{"compound": "ThBa₁₀Te₂₄", "space_group": "P422, No. 89", "method": "r2SCAN+rVV10", "bulk elastic modulus [GPa]": 34}
{"compound": "Ga₂Nb₅Si", "space_group": "I4/mcm, No. 140", "method": "DFT-PBEsol", "bulk elastic modulus [GPa]": 190}